First-principles data

Calculations on CSi7 (space group P3m1) (at 6 GPa) with DFT (PBEsol) yield a volume of 16.5 Å³/atom.
Calculations on ordered CoGa0.5Al0.5 (space group P4/mmm) (+3% [110] uniaxial strain) with PET-OMat-S (machine-learned potential) yield an energy relative to the unstrained cell of 7.268 meV/atom and a uniaxial stress, positive in tension of 6.685 GPa.
With mBJ, we obtain for AgLiNb2O6 (space group R3) (keeping the NaLiNb2O6 lattice) (remark: doubtful) a mean electron effective mass of 1.86 m_e.
Calculations on TaWSe3Te (space group P3m1) with DFT (r2SCAN) yield a density of states within about 0.2 eV of the Fermi level of 0.518 states/eV per atom.